According to HSE06, a Si vacancy near the interface of Si4O5N2 on Si(001) (0.6 Å into the Si from interface 2, at a site bonded to 2 O + 2 Si) (remark: one site in one model; a metastable level; a nearby site is lower; a lower state of another sort isn't counted; the defect moves or rebonds away from this site; includes a wider rearrangement of the stack; its rebonding leaves an atom further out short of a bond; this method missed its lab check) has an E_t − E_v (-1/-2), a-Si4O5N2 of 3.20 eV and a thermodynamic transition level (-1/-2), energy below the conduction band minimum of amorphous Si4O5N2 of 2.80 eV.